Simulation summary

Q: What does r2SCAN give for the (111) surface of TbPt4In (space group F-43m) (ending in half a plane of In over 3 Pt)?
A: The E_vac − E_F is 4.56 eV.

Task: estimate the r2SCAN result for the (10-11) surface of La9Al3O2 (space group P-3m1) (ending in La3Al3 over La6O2).
Answer: E_vac − E_F 2.53 eV

Task: estimate the r2SCAN+rVV10 result for the (001) surface of CdSnSb2 (space group I-42d) (ending in CdSn over 2 Sb).
Answer: E_vac − E_F 4.38 eV

Task: estimate the r2SCAN result for a (10-11)-oriented surface of Zr5C3N2 (space group No. 166) (N-terminated, with Zr, C, C, Zr and Zr beneath).
Answer: E_vac − E_F 4.79 eV

Q: What does r2SCAN give for a (0 1 1)-oriented surface of La6Sn2Si (space group No. 38) (La-terminated, with La and Si beneath)?
A: The E_vac − E_F is 2.73 eV.

Task: estimate the r2SCAN result for a (10-11)-oriented surface of Zr5FeSb3 (space group No. 193) (Sb-terminated, with Zr beneath).
Answer: E_vac − E_F 3.82 eV

Q: What does r2SCAN give for a (0 1 0)-oriented surface of RuSbAs (space group No. 31) (Sb-terminated, with Ru beneath)?
A: The E_vac − E_F is 4.79 eV.

Q: What does r2SCAN give for the (10-10) surface of Fe2Al (space group P-3m1) (ending in Al over Fe)?
A: The E_vac − E_F is 4.41 eV.

Task: estimate the r2SCAN result for a (1 1 0)-oriented surface of Ni19Ge12 (space group No. 5) (Ni6Ge2-terminated, with 2 Ge beneath).
Answer: E_vac − E_F 4.91 eV

Task: estimate the r2SCAN result for the (0001) surface of BaIr2Cu (space group R3m) (ending in half a plane of Ba over Cu).
Answer: E_vac − E_F 2.14 eV

Task: estimate the r2SCAN result for a (0 0 1)-oriented surface of CoNi3 (space group No. 47) (Ni-terminated, with Ni and Co beneath).
Answer: E_vac − E_F 4.33 eV

Task: estimate the r2SCAN result for the (001) surface of RhPS (space group Pca21) (ending in P over Rh).
Answer: E_vac − E_F 5.32 eV

Task: estimate the r2SCAN result for a (1 0 1)-oriented surface of Nb2RuPtSn2 (space group No. 122) (terminated by half a layer of Pt, with NbSn and Pt beneath).
Answer: E_vac − E_F 4.39 eV

Q: What does r2SCAN give for a (1 0 0)-oriented surface of B2 PdIn (terminated by half a layer of In, with Pd beneath)?
A: The E_vac − E_F is 4.00 eV.

Task: estimate the r2SCAN result for the (103) surface of Na2Ti2Sb2O (space group I4/mmm) (ending in Sb over Na).
Answer: E_vac − E_F 3.38 eV

Q: What does r2SCAN give for a (1 1 0)-oriented surface of Ti2Ni (space group No. 227) (terminated by Ti2Ni0.5 (out of Ti2Ni), with Ti beneath)?
A: The E_vac − E_F is 3.80 eV.

Task: estimate the r2SCAN result for a (1 0 0)-oriented surface of L21 Ir2MnGa (MnGa-terminated, with 2 Ir beneath).
Answer: E_vac − E_F 3.00 eV

Q: What does r2SCAN give for a (0 0 1)-oriented surface of Mn13Si3 (space group No. 99) (terminated by 4 Mn, with Mn2Si beneath)?
A: The E_vac − E_F is 4.10 eV.

Q: What does r2SCAN give for the (0001) surface of AlB2-type CrB2 (space group P6/mmm) (ending in half a plane of Cr over 2 B)?
A: The E_vac − E_F is 3.75 eV.
Experiment gives CrB2 (P6/mmm) a work function of 3.18 eV (extrapolated to 0 K from linear high-temperature dependence).

Task: estimate the r2SCAN result for the (10-11) surface of CaCu5-type LaNi5 (space group P6/mmm) (ending in half a plane of Ni over Ni and LaNi2).
Answer: E_vac − E_F 3.92 eV
In the lab, LaNi5 (phase not stated) shows a work function of 3.47 eV (1200 to 1450 K, thermionic, at maximum emission current, thermionic emission).

Task: estimate the r2SCAN result for a (0001)-oriented surface of ThAuSi (space group No. 187) (AuSi-terminated, with Th beneath).
Answer: E_vac − E_F 4.93 eV

Q: What does r2SCAN give for a (1 0 0)-oriented surface of Pr5Tl3 (space group No. 140) (Pr-terminated, with Tl beneath)?
A: The E_vac − E_F is 3.29 eV.

Task: estimate the r2SCAN result for a (0 0 1)-oriented surface of Ti3ZnO (space group No. 63) (Ti-terminated, with O beneath).
Answer: E_vac − E_F 3.57 eV

Task: estimate the r2SCAN result for a (1 1 1)-oriented surface of cubic perovskite YRh3B (YRh3-terminated, with B beneath).
Answer: E_vac − E_F 4.30 eV

Q: What does r2SCAN give for a (23-52)-oriented surface of Ag7ZnF12 (space group No. 148) (terminated by F (out of Ag3ZnF4), with F, F, Ag2F2, Ag3ZnF3 (out of Ag3ZnF4) and Ag2F2 beneath)?
A: The E_vac − E_F is 6.38 eV.

Q: What does r2SCAN give for a (1 0 0)-oriented surface of LaB2C2 (space group No. 127) (B-terminated, with C beneath)?
A: The E_vac − E_F is 5.72 eV.

Q: What does r2SCAN give for a (1 3 0)-oriented surface of HfZr5N3 (space group No. 65) (terminated by half a layer of N, with HfZr2 beneath)?
A: The E_vac − E_F is 3.62 eV.

Task: estimate the r2SCAN result for a (1 1 1)-oriented surface of half-Heusler DyNiBi (Bi-terminated, with Ni beneath).
Answer: E_vac − E_F 4.80 eV

Task: estimate the r2SCAN+rVV10 result for a (1 3 0)-oriented surface of Y4InS2 (space group No. 63) (In-terminated, with Y beneath).
Answer: E_vac − E_F 3.22 eV

Q: What does r2SCAN give for a (2 2 1)-oriented surface of PdAu4In2 (space group No. 65) (PdAu4In2-terminated, with PdAu4In2 beneath)?
A: The E_vac − E_F is 4.68 eV.

Task: estimate the r2SCAN+rVV10 result for a (2 0 1)-oriented surface of AsTeSe4 (space group No. 12) (terminated by half a layer of Se, with Se and As beneath).
Answer: E_vac − E_F 5.22 eV

Task: estimate the r2SCAN+rVV10 result for a (10-11)-oriented surface of SrZr4Se8 (space group No. 166) (terminated by 2 Se, with 2 Zr beneath).
Answer: E_vac − E_F 5.19 eV